Calculated properties

## amorphous InGaZnO_x (In/Ga/Zn molar ratio 3/2/1), Ga atom (bonded to 4 O; 2.91 Å from the defect) at an O vacancy holding two H (charge 0; as two H on metals; the missing O was bonded to 2 In and 1 Ga; nearest metals Ga at 2.0 Å, In at 2.0 Å, In at 2.2 Å, Ga at 3.2 Å and Ga at 3.4 Å)
DFT-r2SCAN results
remark: not checked against measurements; a learned potential made the glass; with the core hole its sign may differ
initial-state ΔBE(Ga 1s) vs. the Ga mean in the defect-free film: -0.30 eV
Ga 1s binding energy shift without final-state effects, relative to the same atom in the absence of the defect: -0.20 eV

## c-BN, complex formed by B-site La and a B vacancy defect, at the lowest point of the migration energy curve
DFT-PBEsol results
remark: not checked against measurements
relaxation volume in charge state -3 with the Fermi level at the valence band maximum: 24.2 Å^3
trace of the relaxation volume tensor for q = -3, E$_F$ at the CBM: 22.9 Å^3

## amorphous In-Zn-O with In:Zn = 1:5, O atom (bonded to 1 In and 3 Zn; 3.89 Å from the defect) at interstitial H (charge +1; as a hydroxyl; nearest metals Zn at 2.2 Å, Zn at 2.3 Å, Zn at 2.4 Å, Zn at 2.5 Å and Zn at 2.6 Å)
DFT-r2SCAN results
remark: not checked against measurements; a learned potential made the glass; without the cell's charged background, about 0.2 eV higher per unit of positive charge; with the core hole its sign may differ
initial-state ΔBE(O 1s) vs. the O mean in the defect-free film: 0.27 eV
O 1s binding energy shift without final-state effects, relative to the same atom in the absence of the defect: 0.13 eV

## GaAs(111)A-2×2, otherwise clean, reaction AsH2C(CH3)3(g) + Cl* → AsHC(CH3)3* + HCl(g) (exchange with a surface group; the molecule's H atom bonds to the surface group's Cl atom, and the rest of the molecule stays on the surface) at a surface Ga atom, neighbouring As atom carrying H, lateral cell area 1.66 nm²
transition-state theory on rev-vdW-DF2//r2SCAN+rVV10 results
remark: not checked against measurements; the barrier may be largely the molecule's release from another site; the products lie above the transition state
log10 of the rate coefficient in s⁻¹ for crossing the barrier out of the adsorbed state at 400 °C: 2.9
log10 of the rate coefficient in s⁻¹ for crossing the barrier out of the adsorbed state at 550 °C: 4.8
log10 of the rate coefficient in s⁻¹ for crossing the barrier out of the adsorbed state at 700 °C: 6.1

## ceria (CeO2) [Fm-3m], Bi on Ce's site
DD-RSH-CAM results
nearest-neighbour Bi–O distance, charge state +1: 2.25 Å
Bi off-site displacement, q = +1: 0.00 Å
nearest-neighbour Bi–O distance, charge state 0: 2.20 Å
Bi off-site displacement, q = 0: 0.01 Å
nearest-neighbour Bi–O distance, charge state -1: 2.44 Å
Bi off-site displacement, q = -1: 0.01 Å

## Si$_3$H$_8$* → SiH$_3$SiHSiH$_3$* + H* on Cl-precovered, Si-terminated NiSi$_2$(111) (8.7 Cl/nm²), A = 1.15 nm²
RPBE//rev-vdW-DF2 results
remark: the surface itself rearranges
reverse barrier referenced to the products adsorbed separately: 0.92 eV
E$_{TS}$ relative to the gas-phase reactant: 2.91 eV
E$_{TS}$(covered) − E$_{TS}$(clean), both relative to the gas phase: 2.01 eV

## amorphous In-Ga-O with In:Ga = 2:1, O atom (bonded to 1 In and 2 Ga; 3.98 Å from the defect) at interstitial H (charge +1; as a hydroxyl; nearest metals In at 2.6 Å, Ga at 2.6 Å, In at 2.7 Å, In at 2.8 Å and In at 3.5 Å)
HSE06 on r2SCAN geometries results
remark: such values missed their lab check; a learned potential made the glass
¹⁷O C_Q: 6.37 MHz

## alpha-Al2O3 [R-3c], C on O's site next to C on O's site, charge +1, C1 symmetry, atom: one of the defect's two C, with 1 C and 3 Al as neighbours
DFT-r2SCAN results
largest wavenumber from the one-atom partial Hessian (rest of the lattice frozen): 1098 cm^-1
single-atom vibrational frequency along the axis of intermediate stiffness with all other atoms frozen: 627 cm^-1
single-atom vibrational frequency in the softest direction with all other atoms frozen: 540 cm^-1

## a free-standing (010) film of 7 cation layers cut from β (C2/m) Ga2O3, indexed on a 12.2 × 3.0 × 5.8 Å cell, bare
one-shot HSE06 on r2SCAN+rVV10 orbitals and geometries results
remark: not checked against measurements
surface energy σ (mean of both faces): 1.36 J/m^2
energy with respect to the bulk β phase (space group C2/m): 418.9 meV per cation

## transition state of the gas-phase reaction HfCp2Cl2 + Si(NH2)4 → Hf(NH2)Cp2Cl + SiCl(NH2)3, singlet path; second reactant: a molecular model of an amino group; surface modeled: silicon nitride
ωB97X-D3(BJ) results
magnitude of the imaginary wavenumber: 98 cm^-1
Hirshfeld partial charge summed over the first reactant's atoms: 0.10 e

## InGaZnO$_4$ [P2/m, #10], complex formed by Ga-site Al and Zn-site Li, cation-ordered structure, total magnetic moment 1 μB for q = 0 and 0 μB for q = -1
HISS results
remark: the pair isn't bound at some charges; from an extrapolated curve; such barriers missed their lab check, and real ones can be far lower
E$_b$ (Marcus), electron capture, q = 0: 0.52 eV
E$_b$,p (classical, CC diagram, q = -1 before capture): 0.02 eV
Marcus barrier for hole capture in charge state -1: 0.02 eV

## diffusion of the pair of substitutional Ti and a vacancy on Al sites along the (112)[1-10] symmetric tilt grain boundary in θ-CuAl2
DFT-r2SCAN results
remark: not checked against measurements; the defect's lowest form includes an antisite, and might come apart
E$_{seg}$ relative to the same defect in bulk CuAl$_2$ (negative = bound): -0.49 eV